DFT results

Crystal	Symmetry	Case	Method	Remark	Formation energy E$_f$ [eV]
Y$_3$Pt$_{12}$Ga intermetallic	P4/mmm	neutral $\mathrm{Pt_{i}}$ defect, vs. pure elements, 32 atoms/cell	MS0	doubtful: it includes the strain energy of another functional's geometry	2.1